DFT results

Formula	Space group	System	Method	Remark	Result	experiment
orthorhombic TiCs2As2O8	Pnma	(100) facet	r²SCAN	-	ΔE_H* (anion site) 0.27 eV	-
GaTi4C3 MAX phase	-	-	r²SCAN	-	Wulff shape elongation 1.15; equilibrium morphology flatness 1; dominant facet family's share of the equilibrium crystal shape (ECS) area 43 %; Wulff-averaged surface energy 2.269 J/m^2; formation energy of a 5 nm nanoparticle -0.717 eV atom⁻¹; sphericity of the equilibrium crystal shape 0.90	-
monoclinic BaAs2S4	P21/c	-	r²SCAN+rVV10	-	crystal density 3.97 g/cm3; energy above the convex hull of competing phases -2 meV atom⁻¹; cohesive energy (E_coh) 3.85 eV atom⁻¹	-
tetragonal thallium monoselenide	-	-	r²SCAN	-	crystal density 8.01 g/cm3; cohesive energy (E_coh) 2.68 eV atom⁻¹	density 8.15 g/cm³ (tetragonal)
AlSbO4	Cmmm	-	HSE	-	calculated bandgap energy 3.94 eV	-
rhombohedral RuCu3O6	R-3	(12-32) facet	r²SCAN	-	H2O adsorption energy (r2SCAN) -0.89 eV; NH3 adsorption energy (r2SCAN) -1.36 eV; ΔEad(H2O) − ΔEad(NH3) from DFT with r²SCAN 0.47 eV	-
GeSi7O16	Immm	-	r²SCAN	-	net magnetization 0.00 μB/atom	-
orthorhombic zirconium pentatelluride	Cmcm	(041) facet	r²SCAN+D4	-	specific surface energy 0.20 J/m^2	-
monoclinic Sr2GeTe2Se2	P21/m	-	r²SCAN+rVV10	-	bulk modulus B0 33 GPa	-
tetragonal Zn11Ca	I41/amd	-	RPBE	relaxed again to a volume 9% larger than its try's	RPBE-calculated adsorption energy E_ads for OH -0.91 eV; Cl adsorption energy (RPBE) -1.61 eV; RPBE ΔΔE_ads (Cl − OH) -0.703 eV	-
trigonal ordered Ge0.5Si0.5O2	P3121	-	r²SCAN	-	formation energy -2.38 eV atom⁻¹	-
tetragonal Ag6SrGe2	P4/mmm	-	r²SCAN	-	net magnetization 0.00 μB/atom	-